First-principles data

| Compound | Space group | Method | Remark | E_form [eV atom⁻¹] |
|---|---|---|---|---|
| BaMgAl₂Si | Imm2 | HSE | doubtful: it includes the strain energy of another functional's geometry | -0.3 |
| CuAgCdSnSe4 | I-4 | r²SCAN | - | -0.4 |
| Ca2PdPtH8 | C2/m | r²SCAN | - | -0.5 |
| TlIn3H4S4 | P1 | r2SCAN+D3(BJ) | - | -0.4 |
| Cu₂HgSnSeTe₃ | Cm | GGA-PBEsol | - | -0.1 |
| Zr2AlSi2 | C2/c | GGA-PBEsol | - | -0.8 |
| Zr₃TiZn₂N₂ | Pm | PET-OMat-S (machine-learned potential) | - | -1.0 |
| CsKLi₂Te₂ | P4mm | DFT-LDA | - | -1.1 |
| Cs₂MgGeCl₆ | Fm-3m | optB88-vdW | doubtful: it includes the strain energy of another functional's geometry | -1.9 |
| Sr₂LaSi₆ | P6/mmm | OFR2 | - | -0.5 |
| TiNbCN | Pmm2 | r²SCAN | - | -0.8 |
| Cu₃AlNi₂O₆ | C2/m | GGA-PBEsol | doubtful: it relaxed to a cell whose proportions differ from the given one's by over 8% | -1.2 |
| CdSc₃Ag₂ | P4/mmm | GGA-PBEsol | - | -0.3 |
| YPdGe₂ | R-3m | rSCAN | doubtful: it includes the strain energy of another functional's geometry | -0.8 |
| La₂YScO₆ | P-6m2 | DFT-LDA | doubtful: it includes the strain energy of another functional's geometry | -3.6 |
| LaPdZn₂ | R3m | AM05 | - | -0.5 |
| Ag₃InSnBi | R3 | MACE-MPA-0 (machine-learned potential) | doubtful | 0.0 |
| Li4CdN2 | R-3m | PET-OMAD-S (machine-learned potential) | - | -0.3 |
| MgCu₂Zn | P4/mmm | HSE | doubtful: it includes the strain energy of another functional's geometry | -0.1 |
| Cu₃AsSe₂S₂ | Cmm2 | PET-OMat-S (machine-learned potential) | - | -0.2 |
| TaPt | Cmcm | DFT-LDA | doubtful: it includes the strain energy of another functional's geometry | -0.6 |
| Pd₄Ag₃ | I4/mmm | GGA-PBEsol | - | 0.0 |
| W₂IrRh | Cmmm | optB88-vdW | - | -0.2 |
| Ag2CdSnSeS3 | Pm | r²SCAN | - | -0.4 |
| Ca₃STe₂ | P-3m1 | r²SCAN | - | -2.1 |
| YCuGe | P6₃mc | MACE-MPA-0 (machine-learned potential) | - | -0.7 |
| Ga₂Al₂BP₅ | R3m | r²SCAN | - | -0.4 |
| Ba3Mg2Cu2P4 | P-3m1 | GGA-PBEsol | - | -0.9 |
| CaClI | C2/m | rVV10 | - | -2.3 |
| Sr₂Cu₂GeSi | P4mm | PET-OMat-S (machine-learned potential) | - | -0.3 |
| RuRh₃Ga₄ | P4/mmm | PET-OMAD-S (machine-learned potential) | - | -0.6 |
| In₂GaAl₃P₆ | P3m1 | GGA-PBEsol | - | -0.4 |